Computed values

PBEsol predicts that CuSbF4 (space group Cmmm) has an E_f of -1.66 eV/atom.

rSCAN predicts that Na2MoO3 (space group C2/m) (remark: doubtful: it includes the strain energy of another functional's geometry) has an E_f of -2.00 eV/atom.